Simulation summary

According to HSE06 on r2SCAN geometries, an In atom (bonded to 6 O; 2.80 Å from the defect) at interstitial H (charge -1; as a hydroxyl; nearest metals Zn at 2.5 Å, Zn at 2.6 Å, In at 2.8 Å, Ga at 3.0 Å and In at 3.2 Å) in non-crystalline In–Ga–Zn oxide with [In]:[Ga]:[Zn] = 2:1:3 (remark: such values missed their lab check, which had only other elements; a learned potential made the glass; it may ionize in a larger cell; metals trap two of the electrons, and in HSE06 such forms are almost never as stable as charge +1; includes a lasting rearrangement of the glass; the sign means little, as η is near 1) has a quadrupole coupling C_Q of ¹¹⁵In of -207 MHz.
At the LAK on r2SCAN geometries level, an In atom (bonded to 4 O and 1 H; to 5 O without the defect; 1.90 Å from the defect) at an O vacancy holding one H (charge +1; as H on metal; the missing O was bonded to 2 In and 2 Zn; nearest metals In at 1.9 Å, Zn at 2.0 Å, Zn at 2.2 Å, In at 3.0 Å and Ga at 3.0 Å) in non-crystalline In–Ga–Zn oxide with [In]:[Ga]:[Zn] = 1:1:4 (remark: such values missed their lab check, which had only other elements; a learned potential made the glass) shows a quadrupole coupling C_Q of ¹¹⁵In of 187 MHz.